DFT results

ωB97X-D3(BJ) gives the protonolysis reaction Si(CH$_{3}$)$_{4}$(g) + CH$_{3}$CH$_{2}$OH(g) → Si(CH$_{3}$)$_{3}$(OCH$_{2}$CH$_{3}$)(g) + CH$_{4}$(g) a new Si–O bond length in the first product of 1.66 Å, a Si–O Mayer bond order in the first product (new bond) of 1.13, a Si Hirshfeld charge (first product) of 0.43 e, a distance between the newly bonded H and C atoms in the second product of 1.10 Å and a H-C Mayer BO (bond formed, product 2) of 1.00.